1. KCrF3 (Pm-3m): WC (remark: doubtful: it includes the strain energy of another functional's geometry) energy of formation -2.4 eV per atom
2. Tb2CoSi2 (C2/m): DFT-PBE volume 19 Å³ per atom
3. GaNbC$_{2}$ (P6$_{3}$mc): SevenNet-l3i5 (machine-learned potential) energy of formation 0.3 eV per atom
4. BaAgAs (P6$_{3}$/mmc), under biaxial strain of +1.5% in the (10$\bar{1}$0) plane: HSEsol calculated smallest direct gap 0.415 eV
5. Hf3ZrN4 (Cmmm): DFT-PBEsol energy of formation -1.9 eV per atom
6. Hf$_{2}$TiNbN$_{4}$ (Pmmm): PET-OMat-S (machine-learned potential) energy of formation -1.6 eV per atom
7. hcp Nb (P63/mmc): DFT-PBEsol calculated band gap 0.0 eV [measured: Nb (Im-3m): band gap = 0 eV (a metal, no gap)]
8. SnPtSe4, sheet, +2% biaxial strain in its plane: revPBE calculated band gap 1.0 eV
9. copper indium oxide (P4/mmm), P = 12 GPa: RPBE calculated band gap 0.0 eV
10. Mg$_{2}$CaHgO$_{4}$ (R3m), P = 20 GPa: vdW-DF mean electron mass 0.47 electron masses
11. VNbO$_{5}$ (Pm): r2SCANh calculated smallest direct gap 2.486 eV
12. ordered AlSe$_{0.75}$S$_{0.25}$ (Cm): r2SCAN+D3(BJ) hole mass (harmonic mean over directions) 0.553 m_e